crystal, space group, system, theory, remark, result
rock-salt indium phosphide, #225, -, r²SCAN, -, cell parameter a 5.492 Å
monoclinic Rh2BiPS2, #4, -, mBJ, -, hole effective mass (harmonic mean over directions) 0.535 m₀
FePd6Al, P4/mmm, "neutral Fe vacancy, 32-atom cell", GGA-PBEsol, -, DOS within ~0.4 eV of E_F 0.867 states/eV per atom; degree of spin polarisation around E_F -6.98 %; cell spin magnetic moment 12.06 μB; largest on-site spin moment 3.286 μB
Y8CTe3S3, R-3m, "neutral H interstitial, 30-atom cell", r²SCAN, -, DOS within ~0.4 eV of E_F 0.376 states/eV per atom
VTaCSe2, P3m1, -, rVV10, -, formation energy per atom -0.66 eV per atom
monoclinic PtNi6Zn2, #12, "(100) surface, 15.1 Å thick film", HSE, doubtful, E_vac − E_F 4.14 eV
tetragonal Mg4In2N, #141, "(110) surface, 4.6 Å thick film", MACE-MPA-0 (machine-learned potential), -, surface energy γ 0.81 J m⁻²
tetragonal cesium strontium fluoride, #127, "neutral F vacancy (2-fold site), 30-atom supercell, referenced to the pure elements", r²SCAN, -, formation energy 6.54 eV
Zr2CuZn6, -, "(0001)-oriented slab, approximately 11 Å thick, indexed in the ordered unit cell, with Hg on the outermost Zn sites", WC, -, computed band gap 0.00 eV
cubic K2SrNiN6O12, #202, -, PBEsol+U, -, largest on-site spin moment 1.567 μB
Mg2PdSn2, -, "(101)-oriented slab, approximately 9 Å thick, indexed in the ordered unit cell, with Zn on the outermost Mg sites", r²SCAN, -, E_vac − E_F 4.10 eV
tetragonal Ti4RuCoCu2, #99, -, PET-OMat-S (machine-learned potential), without LO-TO splitting, ω_max(Γ) 311 1/cm
rocksaline MgMoN2, -, "(11-20) surface, 4.3 Å thick film", r²SCAN+D3(BJ), -, electron affinity (EA) 3.82 eV
BaCa2Mg2In2, R-3m, -, MS-B86bl, doubtful: it includes the strain energy of another functional's geometry, formation energy per atom -0.30 eV per atom
hexagonal Ti4InSbN2, #187, "(11-20) surface, 7.9 Å thick film", r²SCAN, -, mean NN distance 2.235 Å; geometric slab thickness excluding atomic radii 7.495 Å; shortest interatomic distance d_min 1.972 Å
rhombohedral ErHCl, #166, "nanosheet, 1L", rVV10, -, net spin moment 0.88 μB per atom
scheelite-type SrMoO4, I41/a, "Ta substituting for Mo, 1 in 4", r²SCAN, doubtful: the cell may not be fully relaxed, computed widest DOS gap near the Fermi level E_F 3.896 eV; computed energy separation between the highest filled and lowest empty states 0.000 eV
Ba2CuZn, P63/mmc, -, r²SCAN, -, cell volume per atom 38.0 Å³/atom
Ru2Si, -, "(010)-oriented slab, thickness ~8 Å, W replacing the outermost Ru atoms", vdW-DF2, -, DOS within ~0.2 eV of E_F 0.830 states/eV per atom
Ni2In3Bi, Fmm2, -, HSE, -, computed band gap 0.00 eV
MgHg2Zn2Te5, R3m, "(11-20) surface, 8.9 Å film", GGA-PBEsol, -, surface energy γ 0.24 J m⁻²
InGa3AlN5, R3m, "neutral Ga vacancy (site 1 of 3), 40-atom cell, from the pure elements", GGA-PBEsol, doubtful, formation energy 7.18 eV
monoclinic In6N3PAs2, #8, -, r²SCAN, -, cell parameter a 14.42 Å; unit cell dimension b 3.875 Å; c-axis lattice parameter 9.343 Å
rhombohedral CoPtNiSi3, #160, "(11-20) surface, 5.6 Å thick film", HSE, doubtful: it includes the strain energy of another functional's geometry, surface energy γ 1.69 J m⁻²
monoclinic BaUTe4, #12, -, DFT-LDA, -, DOS within ~0.4 eV of E_F 1.309 states/eV per atom; degree of spin polarisation around E_F 86.51 %; largest on-site spin moment 2.029 μB
trigonal MgZn2N2, #164, "(10-11) surface, 5.1 Å thick film", PET-OMat-S (machine-learned potential), -, surface energy γ 0.86 J m⁻²
monoclinic Fe5Pt5Pd2, #12, -, SevenNet-0 (machine-learned potential), -, cell volume per atom 13.9 Å³/atom
orthorhombic BaAu3Tl3, #59, -, r²SCAN, -, bulk modulus K 46 GPa
BaCu4As2, R-3m, "Si substituting for As, 1 in 8", HSE, -, energy of substitution 1.04 eV
rhombohedral Al7P6Sb, #146, -, r²SCAN, -, computed widest DOS gap near the Fermi level E_F 1.750 eV; computed energy separation between the highest filled and lowest empty states 1.750 eV
cubic cesium hexachloroselenate, #225, "(110) surface, 10.9 Å thick film", optB88-vdW, -, electron affinity (EA) 3.89 eV
rhombohedral Y6ScGaN8, #166, "neutral Y vacancy (site 2 of 3), 48-atom supercell, referenced to the pure elements", vdW-DF2, doubtful: it includes the strain energy of another functional's geometry, formation energy 7.91 eV